First-principles data

- Nb4 cluster on Rh(111), unreacted with the surface: RPBE (remark: the same calculation in r2SCAN+rVV10 missed its lab check) energy of the heaped or upright form less the flat-lying form 1.14 eV
- OH-terminated amorphous HfO$_{2}$ (6.7 OH nm⁻²), surface O atom (bonded to 2 Hf; accepting an H bond from N; 1.3 Å below the adsorbate-free surface's top heavy atom) beside reacted Al(NMe2)3 (turned into C6H19AlN3 (with H from the slab, on Hf and O)), coverage 0.84 per nm²: HSE06 ΔSCF on r2SCAN+rVV10 geometries (remark: its lab check passed, but had no case like this; one small patch, and a learned potential made the glass; other products may be lower) core-level O 1s binding energy (from the vacuum level of the adsorbate-free surface, calibrated to one measured line) 534.30 eV, core-level O 1s binding-energy shift (relative to the substrate's own line) -0.05 eV